Simulation summary

According to DFT-PBEsol, CuLi2O2 (space group C2/c) has a calculated band gap of 0.00 eV.